DFT results

## ordered CuAlTe₁.₅Se₀.₅ (C2), positive charge carriers (holes)
r2SCAN + spin-orbit coupling results
Seebeck coefficient S at T = 600 K and doping concentration 1e+18 cm⁻³: 579 μV K⁻¹
Seebeck coefficient S at T = 600 K and doping concentration 1e+19 cm⁻³: 384 μV K⁻¹
Seebeck coefficient S at T = 600 K and doping concentration 1e+20 cm⁻³: 211 μV K⁻¹
Seebeck coefficient S at T = 600 K and doping concentration 1e+21 cm⁻³: 97 μV K⁻¹

## triclinic disilver dimolybdate, positive charge carriers (holes)
HSE06 + spin-orbit coupling results
Seebeck coefficient S at T = 600 K and doping concentration 1e+18 cm⁻³: 753 μV K⁻¹
Seebeck coefficient S at T = 600 K and doping concentration 1e+19 cm⁻³: 555 μV K⁻¹
Seebeck coefficient S at T = 600 K and doping concentration 1e+20 cm⁻³: 358 μV K⁻¹
Seebeck coefficient S at T = 600 K and doping concentration 1e+21 cm⁻³: 172 μV K⁻¹